Computed values

Na2S2O8 (P-1)
functional: r2SCAN meta-GGA
second-order elastic constant C45: -11.5 GPa
second-order elastic constant C46: -2.1 GPa
second-order elastic constant C56: 4.1 GPa

Zr4PSe5 (C2/m, no. 12)
functional: r2SCAN meta-GGA
second-order elastic constant C46: -8.8 GPa

Mg5Pt4Ge (P4/mmm)
functional: r2SCAN meta-GGA
Drude plasma energy ħΩ_p: 6.77 eV
Fermi velocity v_F (rms): 9.81 ×10⁵ m/s
figure of merit ρ_0λ: 11.3 ×10⁻¹⁶ Ω m²
smallest intraband plasma frequency: 6.25 eV
highest plasma frequency ω_p in any direction: 7.02 eV
ρλ product along the best axis: 10.1 ×10⁻¹⁶ Ω m²

ScGe3 (Cmcm)
functional: r2SCAN meta-GGA
Sc 3d orbital occupancy per atom: 2.0
centroid of the occupied Sc 3d PDOS (E_F = 0): -2.16 eV
Ge 4s orbital occupancy per atom: 1.4
centroid of the occupied Ge 4s PDOS (E_F = 0): -8.41 eV
Ge 4p orbital occupancy per atom: 2.7
centroid of the occupied Ge 4p PDOS (E_F = 0): -3.38 eV

PtPd7 (Fm-3m, no. 225)
functional: r2SCAN meta-GGA
K_0: 191 GPa

C7H11NO4S (P-1)
functional: r2SCAN+rVV10
C 2p orbital occupancy per atom: 2.9
mean energy of the filled carbon 2p states measured from the valence band edge: -4.18 eV
H 1s orbital occupancy per atom: 0.6
mean energy of the filled hydrogen 1s states measured from the valence band edge: -5.68 eV
O 2p orbital occupancy per atom: 4.9
mean energy of the filled oxygen 2p states measured from the valence band edge: -3.08 eV

Hf2RuIn (P4/mmm)
functional: r2SCAN meta-GGA
total DOS at the Fermi energy calculated with SOC: 0.68 per eV per atom

Ni9V2Hf (P4/mmm, no. 123)
functional: r2SCAN meta-GGA
mean Bader effective charge Q_B of Hf: 1.59 e
mean Bader effective charge Q_B of V: 1.14 e
mean Bader effective charge Q_B of Ni: -0.43 e